Simulation summary

Task: estimate the HSE06//r2SCAN+rVV10 result for the removal of one surface atom as GeO(g) on Ge(100)-(2×1), with one H on each dimer atom, after adsorbing 3.1 O per nm² (1.28 nm² cell) (remark: not checked against measurements; a rebuilt layer, which a real surface needn't reach; an upper bound).
Answer: ΔE_removal at the most favorable site found, with any ligands drawn from the surface 3.86 eV

Task: estimate the r2SCAN+rVV10 result for the reaction Zr* + 4 F* + 2 iPrOH(g) → Zr vacancy + ZrF2(OiPr)2(g) + 2 HF(g) at a top Zr atom (originally bonded to 6 F; already out on the surface, 6.4 Å from its lattice site) on fluorinated monoclinic ZrO2(-111) surface at a F coverage of 18.0 nm⁻² (in a rebuilt form of the surface, 1.33 nm² cell) (remark: this method missed its lab check on which materials etch; the last uptake includes an O atom's return to its site; the surface has many rebuilt forms, and lower ones may exist; the surface is metastable, as it has a lower form).
Answer: ΔE_rxn per atom removed (overall reaction) 3.31 eV

Q: What does r2SCAN+rVV10//rev-vdW-DF2 give for the reaction Ta((CH3)3CN)(HN(CH3)2)(N(CH3)2)2N* → Ta((CH3)3CN)(N(CH3)2)2N* + HN(CH3)2* on N-terminated ε-TaN(10-11) (remark: the same calculation in rev-vdW-DF2 missed its lab check)?
A: The Ea from the adsorbed reactant is 0.40 eV.

Task: estimate the rev-vdW-DF2 result for the band of the bend of OH bonded to two Al (mixed with the bend of OH bonded to two Al and Mo; the 2nd highest in wavenumber of 3 such; 5 modes per cell) at the reacting site after the step O-H* + O-MoF5* → (O)2MoF4* + HF (earlier: MoF6 binds at O-H and loses F as HF) on hydroxylated α-Al2O3(0001), with 15.3 bridging OH per nm² (1.4 nm² cell) (remark: such values missed their lab check in r2SCAN+rVV10; the product may have lower forms).
Answer: mean harmonic wavenumber weighted by IR intensity 916 1/cm

Task: estimate the r2SCAN+rVV10 result for the reaction Mg-O + HCl → Mg-Cl + H-O of one molecule with one Mg-O bond in amorphous MgSiO3 (at one 1.92 Å bond picked as typical, with the attacked Mg bonded to 6 O, and the leaving O to 1 Si and 2 Mg at angles of 127° and 128° to the bond, in the product) (remark: a learned potential made the glass; other bonds change too; the molecule falls apart with no barrier).
Answer: partial charge of the attacked magnesium from Bader analysis 1.70 e, Bader charge of the leaving oxygen -1.52 e, Bader effective charge of the Cl atom originating from the molecule -0.82 e and Bader effective charge of the H atom that undergoes transfer 0.65 e

Q: What does rev-vdW-DF2 give for the reaction Ni(dmap)2* → Ni(CH3N(CH3)CH2C(CH3)O)(dmap)* + H* on Al/Ni-terminated NiAl(110) precovered with 1.8 CH3CH(CH2)CH3 per nm² (1.64 nm² cell, dmap: 1-dimethylamino-2-propoxide) (remark: this method missed its lab check on clean surfaces' barriers; the barrier may be far too high, as the path may not begin at the reactant's lowest pose)?
A: The Ea from the adsorbed reactant is 1.50 eV and the change in apparent activation energy relative to the clean surface, both measured from the gas phase is 0.08 eV.

Task: estimate the r2SCAN+rVV10 on rev-vdW-DF2 geometries result for an ordered monolayer of the amine C8H19N (R-NH2 → RNH2*, R = octyl) on bare WC(0001), ending in W (5.47 molecules per nm², 2 per cell) (remark: this kind of calculation missed its lab check; such changes were mostly too negative).
Answer: work function shift ΔΦ on coating -3.23 eV

Q: What does r2SCAN-D4/SMD//B3LYP-D4 give for the HF2⁻-induced splitting of the Si–N bond of the water-solvated silicon nitride cluster SiF3-NHSiH3 (6 further explicit waters, etchant at 1 mol/L, associative path) (remark: this method missed its lab check; the change with temperature is unreliable; rough, as its top isn't a saddle; ωB97M-V's Si-N barriers are far below those from measured etch rates)?
A: The log10 k (Eyring, per bond, k in s⁻¹, 80 °C, 1 M etchant) is 6.5.

Q: What does PBEsol give for the band of the Si-H stretch of SiH3 bonded to O (the highest in wavenumber of 3 such; one mode per cell) at the reacting site after the step O-H* + SiH3(NiPr2) → O-SiH3* + HNiPr2 on a-InGaZnO4 terminated by OH at an areal density of 6.9 nm⁻² (1.2 nm² cell) (remark: not checked against measurements; one small patch, and a learned potential made the glass; the product may have lower forms)?
A: The IR band intensity per simulation cell (electric field along the surface normal) is 43 km/mol.

Task: estimate the r2SCAN+rVV10 result for a shorted capacitor of polar (Pca21) ZrO2 (001) between Mo(110) electrodes (8 cation planes thick, bcc Mo strained to fit the film, abrupt single-domain model, polarization counted from cubic fluorite, with 1/2 O added for each outermost cation at its top interface, polarized toward the top interface) (remark: not checked against measurements).
Answer: out-of-plane electric field Ez inside the film (negative if antiparallel to P) -0.2 MV/cm

Task: estimate the RPBE on r2SCAN geometries result for one impact of a neutral 5 eV H atom on structurally rearranged amorphous Si3N4 surface bearing NH2 and NH groups (incident along the normal, aimed at a point 0.1 Å from the highest Si atom, on a line that passes 0.60 Å from H 0.7 Å above the top and 0.66 Å from N at the top, slab at 0 K, at the moment of the greatest force on the projectile) (remark: not checked against measurements; one trajectory, not a mean; a learned potential made the glass).
Answer: P.E. w.r.t. the resting slab and a non-interacting projectile 2.25 eV

Task: estimate the PBEsol ΔSCF on r2SCAN+rVV10 geometries result for a Cl atom (bonded to 2 Zn of the surface) of reacted TaCl5 (split into Cl4Ta (on O and Zn) and Cl (on Zn)) on hydroxylated wurtzite ZnO(0001) with a bridging OH density of 5.6 × 10¹⁴ cm⁻² (coverage 0.92 per nm²) (remark: not checked against measurements; the slab has an unscreened polarization field; other products may be lower).
Answer: Cl 2p3/2 binding energy shift with respect to the mean Cl bonded to Ta in the free TaCl5 molecule (5 atoms) -4.41 eV

Task: estimate the PBE0-D3(BJ)//ωB97X-D3(BJ) result for the gas-phase dissociative ionization e⁻ + MgH(NEt2) → MgH + NEt2⁺ (rearranged) + 2 e⁻ (remark: not checked against measurements).
Answer: thermodynamic threshold energy at 0 K 8.02 eV

Task: estimate the HSE06 ΔSCF result for a Ga atom (bonded to 4 O at 1.82 to 1.89 Å; 3.3 Å from the defect's centre; 0.5 Å into the amorphous Al2O3 from the interface) at an O vacancy with added 2 H (charge +4; 2.5 Å into the β-Ga2O3 from the interface) in a stack of a-Al2O3/(-201) β-Ga2O3 heterostructure (remark: atoms' shifts narrowly missed their lab check; one small model of the interface; the glass has partly ordered; includes a wider rearrangement of the stack; atoms move off their sites; the passivant doesn't stay bonded at the defect).
Answer: EB(Ga 2p, with defect) − EB(Ga 2p, same atom without defect) 1.56 eV

Task: estimate the DD-PBE0 on HSE06 geometries result for Ge on Al's site next to Ge on Al's site in wurtzite AlN in P63mc (charge -1, spin 1/2, about Cs symmetry, nucleus: Ge with 4 N at 1.88 to 2.01 Å, part of the defect and with the most spin) (remark: this charge is never the stable one).
Answer: nuclear quadrupole coupling constant CQ of ⁷³Ge -35.0 MHz and Voronoi spin population of the atom 0.281 electrons

Q: What does HSE06 give for a ruthenium dopant on a germanium site in cristobalite-like GeSe2 in I-42d, #122 (remark: a further charge may be stable)?
A: The highest stable charge state is 1 e and the lowest stable charge state is -3 e.

Q: What does B2GP-PLYP-D3(BJ)//ωB97X-D3(BJ) give for the gas-phase ion-pair formation e⁻ + PCl2(SMe) → PCl2⁻ + SMe⁺ (rearranged) + e⁻ (remark: not checked against measurements)?
A: The thermodynamic threshold energy at 0 K is 8.99 eV.

Q: What does r²SCAN give for an O atom (bonded to 1 Ga and 2 Zn; 3.04 Å from the defect) at an O vacancy (charge 0; the missing O was bonded to 1 Ga and 2 Zn; nearest metals Zn at 1.6 Å, Zn at 1.6 Å, Ga at 1.6 Å, Zn at 3.3 Å and Zn at 3.4 Å) in amorphous Ga-Zn oxide (Ga:Zn = 1:2) (remark: not checked against measurements; a learned potential made the glass; with the core hole its sign may differ)?
A: The initial-state ΔBE(O 1s) vs. the O mean in the defect-free film is 0.03 eV and the ΔEB(O 1s, initial state) with respect to the same site in the defect-free cell is -0.07 eV.

Task: estimate the LAK ΔSCF on r2SCAN geometries result for an O atom (of a hydroxyl; neighbours Zn at 1.92 Å (which has 3 O), Zn at 1.96 Å (4 O), Zn at 2.38 Å (6 O); H at 0.977 Å; 0.98 Å from the defect) at interstitial H (charge -1; as a hydroxyl; nearest metals Zn at 2.4 Å, Zn at 2.5 Å, Ga at 2.6 Å, Ga at 2.7 Å and Zn at 2.7 Å) in amorphous Ga-Zn oxide (Ga:Zn = 1:1) (remark: a learned potential made the glass; metals trap two of the electrons; includes a lasting rearrangement of the glass; without the cell's charged background, about 0.2 eV higher per unit of positive charge).
Answer: O 1s BE shift vs. mean O BE of the defect-free film 0.23 eV

Task: estimate the binary-encounter-Bethe (BEB) theory on G0W0 levels//ωB97X-D3(BJ) result for gaseous Ir(NH2) (name: amidoiridium) (remark: not checked against measurements).
Answer: 50 eV total electron ionisation (EI) cross-section 10.9 Å², 70 eV total electron ionisation (EI) cross-section 11.2 Å², 100 eV total electron ionisation (EI) cross-section 10.7 Å², 200 eV total electron ionisation (EI) cross-section 8.41 Å², 500 eV total electron ionisation (EI) cross-section 4.94 Å² and 1000 eV total electron ionisation (EI) cross-section 2.99 Å²

Task: estimate the PBEsol ΔSCF on r2SCAN+rVV10 geometries result for a C atom (in C6H17HfN2O; bonded to 2 H, N and C; one of 2 alike) of the adsorbed product of the step O-Hf(NEtMe)3* + H2O → O-Hf(NEtMe)2(OH)* + HNEtMe (earlier: Hf(NEtMe)4 binds at O-H and loses NEtMe as HNEtMe) on hydroxylated monoclinic ZrO2 (001) facet with 7.5 μ-OH groups per nm² (coverage 0.93 per nm²) (remark: its lab check passed, but had no case like this; the product may have lower forms).
Answer: C 1s core-level binding energy (CLBE, from the surface's pre-adsorption vacuum level, aligned to one measured peak) 290.21 eV

Q: What does dielectric-dependent range-separated hybrid r2SCAN give for Cd_W in free-standing monolayer 2H-WS2?
A: The equilibrium charge state at midgap is 0.00 e, the most positive stable charge state is 1 e and the most negative stable charge state is -2 e.

Task: estimate the HSE06 on r2SCAN geometries result for an O atom (bonded to 4 Zn; 3.54 Å from the defect) at an O vacancy holding two H (charge +2; as one H on metal and a hydroxyl; the missing O was bonded to 3 In and 1 Zn; nearest metals In at 2.1 Å, In at 2.1 Å, Zn at 2.5 Å, In at 2.6 Å and Zn at 3.2 Å) in In-Ga-Zn oxide (amorphous, 2:1:3 metal atomic ratio) (remark: such values missed their lab check; a learned potential made the glass; the sign means little, as η is near 1).
Answer: electric quadrupole coupling constant C_Q of the O-17 nucleus -1.68 MHz

Q: What does r²SCAN give for a Ga atom (bonded to 5 O; 3.72 Å from the defect) at interstitial H (charge -1; as a hydroxyl; nearest metals Ga at 2.5 Å, In at 2.6 Å, In at 2.7 Å, Zn at 2.8 Å and In at 2.8 Å) in In-Ga-Zn oxide (amorphous, 3:1:1 metal atomic ratio) (remark: not checked against measurements; a learned potential made the glass; it may ionize in a larger cell; metals trap two of the electrons, and in HSE06 such forms are almost never as stable as charge +1; without the cell's charged background, about 0.2 eV higher per unit of positive charge; with the core hole its sign may differ)?
A: The initial-state ΔBE(Ga 1s) vs. the Ga mean in the defect-free film is -0.03 eV and the ΔEB(Ga 1s, initial state) with respect to the same site in the defect-free cell is 0.07 eV.